DFT results

MoWS4 [P-6m2], at 1 GPa / PBE+D3(BJ) / lattice parameter a: 3.142 Å / c-axis lattice parameter: 11.95 Å / D_calc: 6.632 g/cm3 / avg. NN distance rNN: 2.400 Å
ordered W₀.₅Mo₀.₅N [Pmma] / SevenNet-l3i5 (machine-learned potential) / heat of formation: -0.33 eV atom⁻¹
ZnGa₆SiN₈ [P4̄2m] / GFN1-xTB (tight binding) / C44: 59.61 GPa
InAlSeTe [P3m1], +1.6% biaxial strain in the (0001) plane / GW (G0W0 from PBE) / computed lowest direct bandgap: 0.857 eV
ordered GeS₁.₅Se₀.₅, freestanding sheet, same cell size and shape as Sn₂S₃Se / GLLB-SC / computed band gap: 1.19 eV
MnFeNi [P3m1] / PET-OMat-S (machine-learned potential) / bulk elastic modulus: 108 GPa
titanium nitride, uniaxially strained by -1% along [110] / PBEsol / lowest zone-center optical phonon frequency (negative if imaginary): 531.6 cm^-1
Au4CuAgSn6 [P3m1] / PBE / average DOS within approximately ±0.4 eV of the Fermi level: 0.339 states/eV per atom
HfSnO₄ [Cmmm] / PBEsol (remark: doubtful: it includes the strain energy of another functional's geometry) / heat of formation: -2.62 eV atom⁻¹
Zr₄GeBi₇ [Pm] / r2SCAN / average DOS within approximately ±0.4 eV of the Fermi level: 0.338 states/eV per atom
KNaH₂Te₂ [Pm], uniaxially strained by +3.6% along [010] / PBE / electron band mass: 0.32 m_0
BaPb₃Al₂Bi₂O₁₂ [I4mm] / SevenNet-0 (machine-learned potential) / heat of formation: -1.61 eV atom⁻¹